Calculated properties

Calculations on AgInAsCl in P3m1, #156 (+1% (0001) biaxial strain) with DFT (PBEsol) yield a softest optical mode frequency at q = 0 (negative if unstable) of 23.79 cm^-1. With PBE+D3(BJ), we obtain for α-MgCl2 in R-3m (+2% biaxial strain in the (0001) plane) a softest optical mode frequency at q = 0 (negative if unstable) of 154.2 cm^-1 and an average electronic part of the relative permittivity of 2.844. With SevenNet-0 (machine-learned potential), we obtain for CoRhAl in Pmmm, #47 a softest optical mode frequency at q = 0 (negative if unstable) of -79.30 cm^-1. Calculations on In4PAs2Sb in Amm2 with GFN1-xTB (tight binding) yield a softest optical mode frequency at q = 0 (negative if unstable) of -40.16 cm^-1. With Stillinger-Weber (force field), we obtain for CdZnSe2 in P63mc, #186 (+3% (0001) biaxial strain) a softest optical mode frequency at q = 0 (negative if unstable) of 40.52 cm^-1. Calculations on 4H-SiC (+2% uniaxial strain parallel to [11-20]) with DFT (PBEsol) yield a softest optical mode frequency at q = 0 (negative if unstable) of 186.2 cm^-1. With PET-OMat-S+D3(BJ) (machine-learned potential), we obtain for InGa3TeSe3 in P3m1 a softest optical mode frequency at q = 0 (negative if unstable) of 17.70 cm^-1. Calculations on AlCu in P4/mmm with vdW-DF-cx yield a softest optical mode frequency at q = 0 (negative if unstable) of 231.3 cm^-1. Calculations on WMoS2Te2 in P-6m2, #187 (+1.6% (0001) biaxial strain) with DFT (LDA) yield a softest optical mode frequency at q = 0 (negative if unstable) of 32.79 cm^-1. Calculations on LaYGa2O6 in P-3m1 with DFT (PBE) yield a softest optical mode frequency at q = 0 (negative if unstable) of 88.26 cm^-1, an average electronic part of the relative permittivity of 4.362, a directionally averaged long-wavelength refractive index of 2.089 and a birefringence (n_e − n_o) of -0.013. With Stillinger-Weber (force field), we obtain for CdHgTe2 in P-4m2 (at 2 GPa) a softest optical mode frequency at q = 0 (negative if unstable) of 64.16 cm^-1. Calculations on PtPdSi in F-43m with SevenNet-l3i5 (machine-learned potential) yield a softest optical mode frequency at q = 0 (negative if unstable) of 151.7 cm^-1. With DFT (r2SCAN), we obtain for NaCl-type LiH (+1.5% uniaxial strain parallel to [110]) a softest optical mode frequency at q = 0 (negative if unstable) of 571.8 cm^-1. With SevenNet-0 (machine-learned potential), we obtain for HfTaO4 in P-4m2 a softest optical mode frequency at q = 0 (negative if unstable) of 77.19 cm^-1. With PET-MAD-S 1.6 (machine-learned potential), we obtain for HfZrW2Mo2 in Imm2, #44 a softest optical mode frequency at q = 0 (negative if unstable) of 125.7 cm^-1. Calculations on Ga2TeSe in R3m (+2% biaxial strain in the (0001) plane, other dimensions held) with DFT (LDA) yield a softest optical mode frequency at q = 0 (negative if unstable) of 50.04 cm^-1.